When MnNiGe [P4/nmm] (pair: Mn Ni) is calculated with PET-OMATPES, in a cluster expansion on structures that the potential relaxed and DFT didn't (remark: or higher), the onset temperature of the fully disordered phase (ML-potential cluster expansion) is 4000 K.